1. B19 Mg$_{0.5}$Cd$_{0.5}$: r2SCAN, for the best-conducting or the mean polarisation lowest plasmon energy ħω_p (highest-conductivity or averaged polarization) 9.18 eV
2. Zr$_2$NaTe$_6$ (Pmm2): r2SCAN+rVV10, for the best-conducting or the mean polarisation lowest plasmon energy ħω_p (highest-conductivity or averaged polarization) 16.24 eV